Computed values

Q: What does r2SCAN with half a core hole give for an O atom (of a hydroxyl; neighbours Ga at 1.87 Å (which has 4 O), Ga at 1.94 Å (5 O); H at 0.990 Å; 0.99 Å from the defect) at interstitial H (charge +1; as a hydroxyl; nearest metals Zn at 2.3 Å, Ga at 2.4 Å, Zn at 2.5 Å, Ga at 2.6 Å and Zn at 3.1 Å) in amorphous phase of In-Ga-Zn-O with 1:1:4 cation stoichiometry (remark: such values missed their lab check; a learned potential made the glass; includes a lasting rearrangement of the glass)?
A: The shift of the onset of the O K-edge absorption (relative to the same atom without the defect) is 1.77 eV and the shift of the centroid of the O K-edge absorption (relative to the same atom without the defect) is 1.25 eV.